{"formula": "Tl2PbSiTe4", "sg": "I-42m", "xc": "r2SCAN+rVV10", "computed band gap [eV]": 0.83}
{"formula": "MnRu4Al5", "sg": "P4/mmm", "xc": "r²SCAN", "net moment [μB/atom]": 0.00}
{"formula": "Sc6In2ON", "sg": "Fm-3m", "xc": "r²SCAN", "interband ε2 (0.5 eV)": 3.7, "interband ε2 (0.75 eV)": 3.5, "interband ε2 (1 eV)": 11, "interband ε2 (1.25 eV)": 12, "interband ε2 (1.5 eV)": 17, "interband ε2 (2 eV)": 15}
{"formula": "CeSiI", "sg": "P-3m1", "xc": "r2SCAN+rVV10", "states at Fermi level with spin-orbit coupling [per eV per atom]": 0.41}